According to RPBE, MnP-type PdSn has a DOS near EF (about ±0.2 eV) of 0.271 states/eV per atom.